Computed values

Within PBEsol on r²SCAN geometries, vacancy on the Ir sublattice at the (111) intrinsic SF in Ir (#225) (remark: not checked against measurements) is found to have a ΔE_seg (site adjacent to the fault plane, nearest position, negative = segregation favored) of -0.414 eV.
Within HSE06, wurtzite Al0.67Sc0.33N with Zn on 12.5% of the cation sites and compensating vacancies on 4.17% of the N sites (stress-free, one quasi-random Al26Sc16Zn6N46 cell) is found to have an ε⊥^S (static, E ⊥ c) of 9.76 and a clamped static relative permittivity along the c axis of 14.26.